Computed values

| Compound | Space group | System | Functional | Remark | Result |
|---|---|---|---|---|---|
| (2×1) reconstruction of clean Si(001) | - | band of the Si-H stretch of SiH bonded to three Si (one mode per cell) at the reacting site after the step Si2H6(g) → Si2H5* + H* (at the two atoms of one dimer (bare Si and bare Si)), cell covering 2.4 square nanometres | r²SCAN+rVV10 | the product may have lower forms | harmonic normal-mode frequency 2152 cm-1; ν_anh (Morse estimate) 2071 cm-1; harmonic frequency of the deuterated isotopologue (D replacing H) 1548 cm-1 |
| alpha-quartz silica | #154 | complex of S substituting for O and interstitial O, charge +1, C1 symmetry, local vibrational mode: the only one, mainly a stretch of S-O, in a phonon gap | r²SCAN | its lab check passed, but had no case like this | mode frequency (harmonic) 987 cm-1; ω_harm (¹⁶O→¹⁸O at defect O) 948 cm-1; harmonic frequency with ³⁴S substituted for ³²S at a site 1.58 Å from the defect's O 981 cm-1 |